Computed values

monoclinic zirconium dioxide, Nb-Sc pair (Nb_{Zr}–Sc_{Zr}), charge -1, spin 1/2, about C1 symmetry, nucleus: Zr with 7 O at 2.06 to 2.27 Å, 3.32 Å from the atom with the most spin
functional: r2SCAN on HSE06 geometries
remark: not checked against measurements
quadrupole coupling eQVzz/h of ⁹¹Zr: -21.9 MHz

HfZrO4 (Pc), Y on Zr's site, polar orthorhombic phase, Hf and Zr in alternate (001) planes, charge 0, spin 1/2, about C1 symmetry, nucleus: Zr with 7 O at 1.98 to 2.27 Å, 3.12 Å from the atom with the most spin
functional: PBEsol on HSE06 geometries
remark: a lower, rearranged state exists
quadrupole coupling eQVzz/h of ⁹¹Zr: 26.4 MHz
net spin on the atom (in its Voronoi cell): -0.005 electrons